Computed values

reaction MoCl5* + B* → MoCl4* + BCl* on Mo(321) precovered with 16.2 B per nm², A = 1.11 nm² / harmonic transition-state theory on r2SCAN+rVV10//rev-vdW-DF2 (remark: the same calculation in rev-vdW-DF2 missed its lab check on clean surfaces' barriers; it may split as it lands; the search may have missed a lower arrangement of the layer; may be too fast, as any rise to the separated fragments isn't counted) / log10 of the site-normalized forward rate constant in s⁻¹ at unit coverages, 200 °C: 5.9 / log10 of the site-normalized forward rate constant in s⁻¹ at unit coverages, 300 °C: 7.2 / log10 of the site-normalized forward rate constant in s⁻¹ at unit coverages, 400 °C: 8.1
HfSi(210) surface reaction HfBr4* → HfBr3* + Br* (Si-terminated slab, cell edges b < c < a) / harmonic transition-state theory on optB88-vdW//rev-vdW-DF2 (remark: the same calculation in rev-vdW-DF2 missed its lab check on barriers) / log10 of the rate constant of the forward reaction in s⁻¹ at 200 °C: 8.3 / log10 of the rate constant of the forward reaction in s⁻¹ at 300 °C: 9.1 / log10 of the rate constant of the forward reaction in s⁻¹ at 400 °C: 9.6 / common logarithm of the rate constant of the back reaction in s⁻¹ per site, at 300 °C and unit coverages: 7.8 / log10 of the reaction probability per gas-surface collision at 300 °C: 0.0
reaction Al(N(CH3)2)(MeCp)* → Al(MeCp)* + N(CH3)2* on Al-terminated D023-ZrAl3(110) / harmonic transition-state theory on rev-vdW-DF2 (remark: this method missed its lab check on barriers) / log10 of the rate constant of the forward reaction in s⁻¹ at 200 °C: 4.9 / log10 of the rate constant of the forward reaction in s⁻¹ at 300 °C: 6.4 / log10 of the rate constant of the forward reaction in s⁻¹ at 400 °C: 7.4 / common logarithm of the rate constant of the back reaction in s⁻¹ per site, at 300 °C and unit coverages: 5.1
the reaction Ru(CH2CHCHCH2)(PhEt)* → Ru(cyclo[C(CHCH3)CHCHCHCHCH])(CH2CHCHCH2)* + H* on Ru(0001) precovered with 5.0 O per nm², 1.59 nm² cell, PhEt: ethylbenzene / harmonic transition-state theory on optB88-vdW//rev-vdW-DF2 (remark: the same calculation in rev-vdW-DF2 missed its lab check on clean surfaces' barriers; a pose with a barely broken bond is lower; an adsorbed state may be short-lived; may be too fast, as any rise to the separated fragments isn't counted) / log10 of the rate constant of the forward reaction in s⁻¹ at 200 °C: 9.4 / log10 of the rate constant of the forward reaction in s⁻¹ at 300 °C: 10.1 / log10 of the rate constant of the forward reaction in s⁻¹ at 400 °C: 10.6
Ir(CH2CHCH2)(CO)3* → Ir(CH2CHCH)(CO)3* + H* on Ir(111) precovered with 5.6 CO/nm², A = 1.61 nm² / harmonic transition-state theory on RPBE//rev-vdW-DF2 (remark: a bond is so stretched that an adsorbate may be little more than its pieces; a ligand is bound by another atom than usual; an adsorbed state may be short-lived; the barrier may be far too high, as the path may not begin at the reactant's lowest pose; may be too fast, as any rise to the separated fragments isn't counted) / log10 of the rate constant of the forward reaction in s⁻¹ at 200 °C: 2.0 / log10 of the rate constant of the forward reaction in s⁻¹ at 300 °C: 3.9 / log10 of the rate constant of the forward reaction in s⁻¹ at 400 °C: 5.2
F transfer from adsorbed SiFI2 to the Mo/Si-terminated tetragonal MoSi2(110) surface to give SiI2* and F* / harmonic transition-state theory on optB88-vdW//rev-vdW-DF2 (remark: the same calculation in rev-vdW-DF2 missed its lab check on barriers) / log10 of the rate constant of the forward reaction in s⁻¹ at 200 °C: -2.0 / log10 of the rate constant of the forward reaction in s⁻¹ at 300 °C: 0.6 / log10 of the rate constant of the forward reaction in s⁻¹ at 400 °C: 2.4 / common logarithm of the rate constant of the back reaction in s⁻¹ per site, at 300 °C and unit coverages: 6.2
the reaction Rh(EtCp)(CO)2* → Rh(cyclo[C(CHCH3)CHCHCHCH])(CO)2* + H* on Rh(111) precovered with 1.3 (EtCp) per nm², 1.57 nm² cell / harmonic transition-state theory on RPBE//rev-vdW-DF2 (remark: may be too fast, as any rise to the separated fragments isn't counted) / log10 of the rate constant of the forward reaction in s⁻¹ at 200 °C: 5.3 / log10 of the rate constant of the forward reaction in s⁻¹ at 300 °C: 6.6 / log10 of the rate constant of the forward reaction in s⁻¹ at 400 °C: 7.5 / log10(sr) at 300 °C, with sr the reactive sticking coefficient without blocking by the layer: -3.8
the reaction CCHCHCHC* → CHCHCHC* + C* on Al/Cu-terminated θ-CuAl2(101) / harmonic transition-state theory on RPBE//rev-vdW-DF2 (remark: the surface itself rearranges) / log10 of the rate constant of the forward reaction in s⁻¹ at 200 °C: 3.6 / log10 of the rate constant of the forward reaction in s⁻¹ at 300 °C: 5.3 / log10 of the rate constant of the forward reaction in s⁻¹ at 400 °C: 6.5 / common logarithm of the rate constant of the back reaction in s⁻¹ per site, at 300 °C and unit coverages: 9.3
reaction Ni(CH2CHCH2)(Cp)* → Ni(cyclo[CCHCHCHCH])(CH2CHCH2)* + H* on Al/Ni-terminated NiAl(110) precovered with 12.8 Al per nm², A = 0.94 nm² / harmonic transition-state theory on r2SCAN+rVV10//rev-vdW-DF2 (remark: the same calculation in rev-vdW-DF2 missed its lab check on clean surfaces' barriers; the surface itself rearranges; a lower path, on which other bonds change too, may exist) / log10 of the rate constant of the forward reaction in s⁻¹ at 200 °C: -10.0 / log10 of the rate constant of the forward reaction in s⁻¹ at 300 °C: -6.0 / log10 of the rate constant of the forward reaction in s⁻¹ at 400 °C: -3.2
surface reaction WO2Cl2(ads) + AlH2(ads) → AlH2Cl(ads) + WO2Cl(ads) on W(110) / harmonic transition-state theory on RPBE//rev-vdW-DF2 (remark: a pose with a barely broken bond is lower; an earlier saddle may be higher) / log10 of the site-normalized forward rate constant in s⁻¹ at unit coverages, 200 °C: 12.0 / log10 of the site-normalized forward rate constant in s⁻¹ at unit coverages, 300 °C: 12.0 / log10 of the site-normalized forward rate constant in s⁻¹ at unit coverages, 400 °C: 12.0
PFO* → PO* + F* on Co(0001) / harmonic transition-state theory on optB88-vdW//rev-vdW-DF2 (remark: the same calculation in rev-vdW-DF2 missed its lab check on barriers) / log10 of the rate constant of the forward reaction in s⁻¹ at 200 °C: 5.9 / log10 of the rate constant of the forward reaction in s⁻¹ at 300 °C: 7.3 / log10 of the rate constant of the forward reaction in s⁻¹ at 400 °C: 8.2 / common logarithm of the rate constant of the back reaction in s⁻¹ per site, at 300 °C and unit coverages: 6.1
the reaction Hf(CH3)(NH2)Cp2* → Hf(CH3)Cp2* + NH2* on Hf/N-terminated HfN(100) / harmonic transition-state theory on rev-vdW-DF2 (remark: this method missed its lab check on barriers) / log10 of the rate constant of the forward reaction in s⁻¹ at 200 °C: 4.7 / log10 of the rate constant of the forward reaction in s⁻¹ at 300 °C: 6.2 / log10 of the rate constant of the forward reaction in s⁻¹ at 400 °C: 7.3 / common logarithm of the rate constant of the back reaction in s⁻¹ per site, at 300 °C and unit coverages: 10.3
the reaction cyclo[CH(SiI3)CHCHCHCH]* → (Cp)* + SiI3* on Ni/Si-terminated NiSi(010) (axes b < a < c) / harmonic transition-state theory on r2SCAN+rVV10//rev-vdW-DF2 (remark: the same calculation in rev-vdW-DF2 missed its lab check on barriers) / log10 of the rate constant of the forward reaction in s⁻¹ at 200 °C: 0.8 / log10 of the rate constant of the forward reaction in s⁻¹ at 300 °C: 3.1 / log10 of the rate constant of the forward reaction in s⁻¹ at 400 °C: 4.7 / log10 of the reaction probability per gas-surface collision at 300 °C: 0.0
the reaction Al(C2H5)3* → Al(C2H5)2* + C2H5* on Al-terminated RuAl(100) precovered with 1.9 chd per nm², 1.61 nm² cell, chd: 1,3-cyclohexadiene / harmonic transition-state theory on optB88-vdW//rev-vdW-DF2 (remark: the same calculation in rev-vdW-DF2 missed its lab check on clean surfaces' barriers; the barrier may be too high, as the path starts above the reactants' lowest state; may be too fast, as any rise to the separated fragments isn't counted) / log10 of the rate constant of the forward reaction in s⁻¹ at 200 °C: 4.7 / log10 of the rate constant of the forward reaction in s⁻¹ at 300 °C: 6.3 / log10 of the rate constant of the forward reaction in s⁻¹ at 400 °C: 7.5 / log10(sr) at 300 °C, with sr the reactive sticking coefficient without blocking by the layer: 0.0
reaction TiF2* → TiF* + F* on Al-terminated γ-TiAl(110) precovered with 17.5 Al per nm², A = 1.37 nm² / harmonic transition-state theory on RPBE//rev-vdW-DF2 / log10 of the rate constant of the forward reaction in s⁻¹ at 200 °C: 7.7 / log10 of the rate constant of the forward reaction in s⁻¹ at 300 °C: 8.6 / log10 of the rate constant of the forward reaction in s⁻¹ at 400 °C: 9.3 / common logarithm of the rate constant of the back reaction in s⁻¹ per site, at 300 °C and unit coverages: 9.1
the reaction SiH2OCH(CH3)2* → CH3CH(CH3)O* + SiH2* on Si/Ti-terminated C54-TiSi2(131) (axes a < b < c) / harmonic transition-state theory on rev-vdW-DF2 (remark: this method missed its lab check on barriers) / log10 of the rate constant of the forward reaction in s⁻¹ at 200 °C: 10.8 / log10 of the rate constant of the forward reaction in s⁻¹ at 300 °C: 11.2 / log10 of the rate constant of the forward reaction in s⁻¹ at 400 °C: 11.5 / common logarithm of the rate constant of the back reaction in s⁻¹ per site, at 300 °C and unit coverages: 7.6
reaction Al(CH3CH(CH2)CH3)(iPr-amd)* → Al(iPr-amd)* + CH3CH(CH2)CH3* on Al-terminated Ni2Al3(10-11), iPr-amd: N,N'-diisopropylacetamidinate / harmonic transition-state theory on r2SCAN+rVV10//rev-vdW-DF2 (remark: the same calculation in rev-vdW-DF2 missed its lab check on barriers; a much lower path may exist) / log10 of the rate constant of the forward reaction in s⁻¹ at 200 °C: 0.9 / log10 of the rate constant of the forward reaction in s⁻¹ at 300 °C: 3.4 / log10 of the rate constant of the forward reaction in s⁻¹ at 400 °C: 5.2 / common logarithm of the rate constant of the back reaction in s⁻¹ per site, at 300 °C and unit coverages: 5.7
reaction Al(CH3)2Cl* → Al(CH3)Cl* + CH3* on Al/Cu-terminated η2-CuAl(001) (axes b < c < a) / harmonic transition-state theory on RPBE//rev-vdW-DF2 / log10 of the rate constant of the forward reaction in s⁻¹ at 200 °C: 6.7 / log10 of the rate constant of the forward reaction in s⁻¹ at 300 °C: 7.8 / log10 of the rate constant of the forward reaction in s⁻¹ at 400 °C: 8.5 / common logarithm of the rate constant of the back reaction in s⁻¹ per site, at 300 °C and unit coverages: 5.3 / log10 of the reaction probability per gas-surface collision at 300 °C: -4.1
reaction Si2Cl6* → 2 SiCl3* on Si-terminated IrSi(011) (axes b < a < c) precovered with 7.6 Cl per nm², A = 1.57 nm² / harmonic transition-state theory on optB88-vdW//rev-vdW-DF2 (remark: the same calculation in rev-vdW-DF2 missed its lab check on clean surfaces' barriers; the layer rearranges into a higher form than its reference, and a lower one may exist; only an estimate, as no saddle converged; may be too fast, as any rise to the separated fragments isn't counted) / log10 of the rate constant of the forward reaction in s⁻¹ at 200 °C: -24.5 / log10 of the rate constant of the forward reaction in s⁻¹ at 300 °C: -18.2 / log10 of the rate constant of the forward reaction in s⁻¹ at 400 °C: -13.8 / log10(sr) at 300 °C, with sr the reactive sticking coefficient without blocking by the layer: -30.2